Calculations on Pb substituting for Mo in TiMo2AlC2 [P63/mmc] (1 in 16) with PBEsol yield a substitution energy of 5.36 eV.

Calculations on KV2Cl6 [P-31m] with HSE06 yield a net moment of 0.56 μB per atom.

With BEEF-vdW, we obtain for a (110) slab of tetragonal YZr4Ru5 [#123] (6.9 Å film) a density of states within about 0.2 eV of the Fermi level of 1.033 states/eV per atom.

Calculations on a neutral Sr-on-Mg antisite (Sr_Mg) (site 1 of 3) in tetragonal SrMg6Al2 [#123] (72-atom cell) with r2SCAN yield a density of states within about 0.4 eV of the Fermi level of 0.411 states/eV per atom.

With PBEsol+D3(BJ), we obtain for Cu4Zn2Si2TeSe7 [Cc] (middle pair) (remark: doubtful: it includes the strain energy of another functional's geometry) an interaction energy of the pair (negative for attraction) of -0.043 eV.

With HSE06, we obtain for a slab cut parallel to the (100) plane of HfGeTe (about 10 Å thick, with Pb for the outermost Ge) a density of states within about 0.2 eV of the Fermi level of 0.231 states/eV per atom.

With HISS, we obtain for a substitutional Br impurity at the Te site (Br_Te) (site 2 of 2) in rhombohedral RhPd3Te6 [#146] (1 in 18) a density of states within about 0.4 eV of the Fermi level of 0.373 states/eV per atom.

Calculations on a (100) slab of tetragonal LaPdAuSn2 [#129] (6.9 Å film) with r2SCAN yield a work function of 4.09 eV.

Calculations on a (001) slab of tetragonal MgZrSb [#139] (7.4 Å film) with r2SCAN yield a mean distance to the nearest neighbour of 3.086 Å, a distance between the film's outermost nuclei of 4.552 Å and a shortest distance between two atoms of 3.085 Å.

With PBEsol, we obtain for Bi substituting for As (next to 4 Ga) in In2Ga2BAs5 [I-4m2] (1 in 25) a calculated gap between filled and empty levels of 0.000 eV.

Calculations on a neutral vacant C site (Vac_C) (5-fold site) in rhombohedral Ti4Zr2C5 [#166] (33-atom cell, from the pure elements) with PET-MAD-S 1.6 (machine-learned potential) yield a defect formation energy of 2.19 eV.

Calculations on a (11-20) slab of trigonal SrLaPt2As2 [#164] (4.3 Å film) with r2SCAN yield a surface energy of 1.00 J/m².

Calculations on the (010) surface of CaMgNi2In4 [Amm2] (4.2 Å film) with PBEsol yield a density of states within about 0.2 eV of the Fermi level of 0.590 states/eV per atom.

With r2SCAN, we obtain for trigonal FrK2H3 [#164] a volume of 26.2 Å³ per atom.

Calculations on monoclinic Sr2AlIn [#8] with v2-sregTM yield a density of states within about 0.4 eV of the Fermi level of 0.697 states/eV per atom.

Calculations on rhombohedral Mo2AlC [#160] with PBEsol yield a volume of 13.0 Å³ per atom.